α-cristobalite SiO2(101) with 4.9 single silanols per nm², reaction O-Sb(OEt)2* + H → O-Sb(OEt)* + EtOH (ligand's removal by a hydrogen atom; following O-H* + Sb(OEt)3 → O-Sb(OEt)2* + EtOH; the grafted Sb is bonded to one O of the surface), 1.63 nm² cell by transition-state theory on RPBE//r2SCAN+rVV10 (remark: not checked against measurements; a lower path may exist) => log10(rate/s⁻¹) per free site from the gas at 1 Torr, 100 °C -1.0, log10(rate/s⁻¹) per free site from the gas at 1 Torr, 200 °C 0.2, log10(rate/s⁻¹) per free site from the gas at 1 Torr, 300 °C 1.0, log10(rate/s⁻¹) per free site from the gas at 1 Torr, 400 °C 1.6
β-Si3N4(0001), surface coverage 6.0 NH2 nm⁻² and 6.0 NH nm⁻², reaction N-Si(SiCl3)Cl2* + N2H4 → N-Si(SiCl3)Cl(NHNH2)* + HCl (co-reactant's ligand exchange; following N-H* + Si2Cl6 → N-Si(SiCl3)Cl2* + HCl; the grafted Si is bonded to one NH of the surface; SiCl3 = trichlorosilyl), A = 1.50 nm² per surface cell by transition-state theory on rev-vdW-DF2//r2SCAN+rVV10 (remark: r2SCAN+rVV10 missed its lab check on barriers; a higher saddle may lie on the way; the products lie above the transition state) => log10(rate/s⁻¹) per free site from the gas at 1 Torr, 100 °C -1.5, log10(rate/s⁻¹) per free site from the gas at 1 Torr, 200 °C -0.8, log10(rate/s⁻¹) per free site from the gas at 1 Torr, 300 °C -0.3, log10(rate/s⁻¹) per free site from the gas at 1 Torr, 400 °C 0.0, common logarithm of the rate constant in s⁻¹ for the adsorbed reactant to cross the barrier at 100 °C 2.5, common logarithm of the rate constant in s⁻¹ for the adsorbed reactant to cross the barrier at 200 °C 5.0
Ge(110):H with one H per top Ge, etch step Cl2(g) → Cl (on a further Ge) + Cl (on the site's own Ge and its neighbour Ge), with the surface's Ge-Ge and Ge-Ge parted (the first reaction of Cl2 near the Ge-Ge back bond of (*Ge)(*GeH)2GeCl), surface area of 1.36 nm² per cell by transition-state theory on r2SCAN+rVV10 (remark: this method missed its lab check on barriers; another bond may react more easily) => log10(rate/s⁻¹) per free site, from the gas at 1 Torr and 25 °C -3.4, log10(rate/s⁻¹) per free site, from the gas at 1 Torr and 250 °C -0.8, log10(rate/s⁻¹) per free site, from the gas at 1 Torr and 600 °C 0.8, lg(k/s⁻¹) at 25 °C, reactant already adsorbed 2.4, lg(k/s⁻¹) at 250 °C, reactant already adsorbed 6.7, lg(k/s⁻¹) at 600 °C, reactant already adsorbed 9.0
H/Si(110) at a coverage of one H on every top-layer Si atom, etch step (*Si)(*SiH)2SiCl + HF(g) → (*Si)(*SiH)SiClF + *SiH2 (HF breaking the Si-Si chain bond), simulation cell of 1.25 nm² by transition-state theory on HSE06-D3(BJ)//r2SCAN+rVV10 with a ωB97M-V cluster correction (remark: r2SCAN+rVV10 missed its lab check on barriers) => log10(r/s⁻¹) for barrier crossing per vacant site from the gas at 1 Torr and 25 °C -31.9, log10(r/s⁻¹) for barrier crossing per vacant site from the gas at 1 Torr and 250 °C -17.0, log10(r/s⁻¹) for barrier crossing per vacant site from the gas at 1 Torr and 600 °C -8.9, log10 of the rate constant in s⁻¹ for passage from the adsorbed state through the TS at 25 °C -25.8, log10 of the rate constant in s⁻¹ for passage from the adsorbed state through the TS at 250 °C -9.7
clean GaAs (110) facet, reaction H2Se(g) → SeH* + H* (dissociative adsorption; SeH goes to the Ga atom and H to the As atom) at two bonded surface atoms (bare Ga and bare As), A = 1.35 nm² per surface cell by transition-state theory on HSE06-D3(BJ)//r2SCAN+rVV10 (remark: r2SCAN+rVV10 missed its lab check on barriers) => log10(rate/s⁻¹) per free site from the gas at 1 Torr, 400 °C 3.5, log10(rate/s⁻¹) per free site from the gas at 1 Torr, 550 °C 3.3, log10(rate/s⁻¹) per free site from the gas at 1 Torr, 700 °C 3.2, common logarithm of the rate constant in s⁻¹ for the adsorbed reactant to cross the barrier at 400 °C 7.0, common logarithm of the rate constant in s⁻¹ for the adsorbed reactant to cross the barrier at 550 °C 8.1, common logarithm of the rate constant in s⁻¹ for the adsorbed reactant to cross the barrier at 700 °C 8.9
clean germanium (001) surface with a 2×1 reconstruction, reaction H2O(g) → OH* + H* (dissociative adsorption; OH goes to the Sn atom and H to the Ge atom) at neighbouring atoms of two dimers in one row (bare Ge and bare Sn), A = 2.56 nm² per surface cell by transition-state theory on RPBE//r2SCAN+rVV10 (remark: r2SCAN+rVV10 missed its lab check on barriers) => log10(rate/s⁻¹) per free site from the gas at 1 Torr, 300 °C -3.8, log10(rate/s⁻¹) per free site from the gas at 1 Torr, 400 °C -2.9, log10(rate/s⁻¹) per free site from the gas at 1 Torr, 500 °C -2.2